DFT results

Task: estimate the DFT-r2SCAN result for a neutral O vacancy defect (Vac$_{O}$) (3-fold site) in calcium hafnium oxide (Imma) (30-atom cell).
Answer: calculated widest gap near the Fermi level 2.988 eV and calculated gap between filled and empty levels 0.991 eV

Q: What does RS-DDH give for Sn$_3$BaO$_4$ (P$\bar{6}$2c)?
A: The calculated widest gap near the Fermi level is 2.894 eV and the calculated gap between filled and empty levels is 2.894 eV.

Task: estimate the DFT-PBEsol result for substitutional Ce on the La site (Ce$_{La}$) (4-fold site) in NbLa$_3$O$_7$ (Cmcm) (1 in 12) (remark: doubtful: the moment doesn't fit the electron count, so bands are partly filled on this k-mesh).
Answer: calculated widest gap near the Fermi level 2.901 eV and calculated gap between filled and empty levels 0.000 eV
Experimentally, undoped NbLa3O7 (phase not stated) has a band gap of 3.9 eV (powder).

Task: estimate the r2SCAN+rVV10+SOC result for Zn$_2$Cu$_4$Si$_2$TeSe$_7$ (Cc) (middle pair).
Answer: calculated widest gap near the Fermi level 0.920 eV and calculated gap between filled and empty levels 0.920 eV